Computed values

Within r²SCAN, the (113) surface plane of Pt₅ThSi (space group P4/mmm) is found to have a surface energy per unit area of 1.45 J/m2.

The (102) surface plane of BiAg₄₇S₂₄ (space group Amm2) was studied in r²SCAN, where its surface energy per unit area equals 0.36 J/m2.

The (31-3) surface of ScGa3N4 (space group Cm) was studied in r²SCAN, where its surface energy per unit area equals 1.64 J/m2.

Within r²SCAN+rVV10, the (0001) surface plane of InTe (space group R3m) is found to have a surface energy per unit area of 0.12 J/m2.

The (101) surface plane of AgLi₂SbS₄ (space group I-42m) was studied in r²SCAN (remark: may be polar), where its surface energy per unit area equals 0.54 J/m2.

The (010) surface plane of pararammelsbergite (NiAs₂) (treated as non-magnetic) was studied in r²SCAN, where its surface energy per unit area equals 0.87 J/m2.

Within r²SCAN, the (01-18) surface plane of Be₃Cu (space group R3m) is found to have a surface energy per unit area of 2.36 J/m2.

Within r²SCAN, the (110) surface plane of ZnEu₂Ca (space group P4/mmm) is found to have a surface energy per unit area of 0.59 J/m2.

The (201) surface plane of Ta₂Ti₂Cu₃O₁₂ (space group Pn-3) was studied in r²SCAN+U (remark: may be polar), where its surface energy per unit area equals 1.43 J/m2.

Within r²SCAN, the (110) surface plane of AlScSF₄ (space group P4/mmm) is found to have a surface energy per unit area of 0.75 J/m2.

Within r²SCAN, the (310) surface plane of ZnNi₃C (space group Pm-3m) (treated as non-magnetic) is found to have a surface energy per unit area of 1.91 J/m2.

The (11-3) surface plane of La₁₆O₂₅ (space group P1) was studied in r²SCAN, where its surface energy per unit area equals 0.77 J/m2.